GGA-PBEsol gives Mg2SnGeP4 (space group I-4, no. 82) a bulk modulus K of 65 GPa.